Calculated properties

CaNi3Si2 in P6/mmm, point defect Zn_Si, 1 in every 12 substituted by hybrid DFT (HSE06) → substitution energy E_sub 0.86 eV
Ta3Al2C in P4132, B substituting for C, 1 in 4 by DFT (r2SCAN) → substitution energy E_sub 0.57 eV
Hf2InC in R3m, point defect Zr_Hf (site 1 of 2), 1 in every 14 substituted by DFT (r2SCAN) → substitution energy E_sub -0.02 eV
G-phase Ti6Co7Al16, point defect W_Ti, 1 in every 6 substituted by hybrid DFT (HSE06) → substitution energy E_sub 0.33 eV
Ti6CuAl5 in Cmmm, point defect Mo_Ti (next to 6 Al, 2 Cu and 4 Ti), 1 in every 18 substituted by DFT (r2SCAN) → substitution energy E_sub 0.19 eV
TiAl2 in Cmmm, point defect Mo_Al (site 1 of 3), 1 in every 24 substituted by hybrid DFT (HSE06) (remark: doubtful: it includes the strain energy of another functional's geometry) → substitution energy E_sub 0.61 eV
chalcopyrite CuGaSe2 in I-42d, point defect Mo_Ga, 1 in every 8 substituted by DFT (PBEsol) → substitution energy E_sub 2.53 eV
Y2Rh3GaGe4 in P-4m2, point defect Pb_Ga, 1 in every 4 substituted by hybrid DFT (HSE06) → substitution energy E_sub 1.47 eV
Ga2AlN3 in Pm, point defect Mg_Al (site 2 of 2), 1 in every 8 substituted by DFT (PBEsol) → substitution energy E_sub 3.09 eV
MgLa2Zn4In3 in C222, point defect Ag_In (4-fold site), 1 in every 9 substituted by DFT (r2SCAN) → substitution energy E_sub 0.94 eV
AgAlSe2 in P-4m2, point defect Zn_Ag, 1 in every 8 substituted by PBEsol+D3(BJ) (remark: doubtful: it includes the strain energy of another functional's geometry) → substitution energy E_sub 0.38 eV
La4Zn3Si5 in P-6m2, point defect Ga_Zn (site 1 of 2), 1 in every 9 substituted by DFT (PBEsol) → substitution energy E_sub -0.52 eV